First-principles data

[r²SCAN] MgS (magnesium sulfide) in #160 (remark: signs depend on the cell's orientation): second-order non-linear optical coefficient d33 = 0.03 pm/V
[r²SCAN] GaTaO4 (gallium tantalate) in #30 (remark: signs depend on the cell's orientation): second-order non-linear optical coefficient d32 = -0.12 pm/V